1. Ta2V2WCr in P4mm: rVV10 (remark: doubtful: it includes the strain energy of another functional's geometry) energy of mixing ΔE_mix (reference states: Ta4WCr and V4WCr, both in space group P4/mmm) 19.93 meV/atom
2. orthorhombic Ta3VWCr in Imm2, orthorhombic: rVV10 (remark: doubtful: it includes the strain energy of another functional's geometry) energy of mixing ΔE_mix (reference states: Ta4WCr and V4WCr, both in space group P4/mmm) 37.43 meV/atom